Compound  System  Functional  Remark  Result
Br_Mo defect 5.0 Å beneath the Si-terminated surface of tetragonal MoSi2(112)  -  r²SCAN+rVV10 on rescaled rev-vdW-DF2 geometries  the same calculation in rev-vdW-DF2 missed its lab check on pure metals; metastable, as a structure with a displaced host atom lies lower  substitution energy (Br taken from gaseous HBr minus ½ H2, Mo returned to solid Mo) 8.07 eV
bare Ge(100), with buckled dimers (p(2×2))  I atom (bonded to Ge of the surface) of reacted SiH2I2 (split into H2ISi (on Ge) and I (on Ge)), coverage 0.78 per nm²  r²SCAN ΔSCF on r²SCAN+rVV10 geometries  not checked against measurements; other products may be lower  core-level I 3d5/2 binding-energy shift (relative to I bonded to Si in gaseous SiH2I2) -2.58 eV; initial-state part of the I 3d5/2 shift (relative to I bonded to Si in gaseous SiH2I2) -0.40 eV; final-state (screening) part of the I 3d5/2 shift (relative to I bonded to Si in gaseous SiH2I2) -2.18 eV